bare monoclinic ZrO2(001), etch step *OH + *OH → *O + H2O(g) (H2O forming from OH and a neighbouring OH; once the site has reacted with 2 HCl), 1.07 nm² cell by r2SCAN+rVV10 (remark: not checked against measurements; the product is barely a minimum; the surface is metastable, as it has a lower form) => energy required to desorb the volatile reaction product 0.61 eV
initially bare W(110), then modified (added O: 10.6 per nm²), recoil ejection of W from the surface, kick along the outward normal to the W atom, which has 10 W-W and 3 W-O bonds to the surface and lies 1.16 Å below the highest atom, 0.85 nm² cell at 0 K, one trajectory after a recoil of 17.97 eV by r2SCAN molecular dynamics => restoring force F acting on the recoiling W atom at 13.65 fs 6.09 eV/Å, restoring force F acting on the recoiling W atom at 25.17 fs 2.34 eV/Å, restoring force F acting on the recoiling W atom at 39.76 fs 2.87 eV/Å, restoring force F acting on the recoiling W atom at 52.59 fs 3.61 eV/Å, restoring force F acting on the recoiling W atom at 69.16 fs 3.54 eV/Å, restoring force F acting on the recoiling W atom at 86.98 fs 5.98 eV/Å
Al-terminated θ-CuAl2(001) slab with one Nb-for-Al substitution in its top atomic layer, Nb relaxes off the site by r2SCAN+rVV10 on rescaled rev-vdW-DF2 geometries (remark: the same calculation in rev-vdW-DF2 missed its lab check on pure metals) => ΔE_sub (Nb from Nb(s), Al to Al(s)) 0.64 eV, segregation energy relative to the equivalent site 4.7 Å below the surface (negative if this site is favored) 0.53 eV
nickel monosilicide in #62, suspended (001)-oriented film, 1.11 nm in thickness,, 16 atomic layers, both faces Si-terminated and cut 0.59 Å above the next Ni layer, with 5.9 H atoms/nm² adsorbed in an ordered layer on the top face by RPBE on rescaled r2SCAN geometries (remark: this method missed its lab check on elements' work functions) => average work function of the top and bottom surfaces 4.51 eV
complex of SiH2(CH3)2 with Al(CH3)2Cl formed when SiH2ClCH3 and Al(CH3)3 exchange ligands in the gas phase, singlet by PBE0-D3(BJ)//ωB97X-D3(BJ) (remark: not checked against measurements) => 298 K enthalpy referenced to the isolated reactants -111.6 kJ mol⁻¹
h-BN in P63/mmc, B on N's site next to B on N's site, at the measured lattice, charge -1, spin 1/2, about Cs symmetry, nucleus: B with 3 N at 1.45 to 1.47 Å, 3.1 Å from the atom with the most spin, mean of 2 alike by r2SCAN on HSE06 geometries (remark: in a test radical the isotropic part was over 25% off the all-electron value) => ¹¹B isotropic HFCC 1.20 MHz, A_dip(¹¹B) (A∥ = A_iso + 2A_dip) 0.83 MHz
isolated slab with 8 metal-atom layers built from bulk P21/c HfO2 in the (101) orientation, with 3 H2O taken up on each face per 41 Å² cell by LDA on r2SCAN+rVV10 geometries (remark: not checked against measurements; sensitive to the arrangement of H) => magnitude of the vacuum-level step across the film 0.00 eV
bare Al(111), band of the C-O stretch of CO bonded to Al (mixed with the C-O stretch of CO bonded to Ru; one mode per cell) at the reacting site after the step Ru(dmbd)(CO)3 → Ru(dmbd)(CO)2* + CO* (dmbd = 2,3-dimethylbutadiene), 1.1 nm² cell by rev-vdW-DF2 (remark: not checked against measurements; the product may have lower forms) => IR band intensity per simulation cell (electric field along the surface normal) 15 km/mol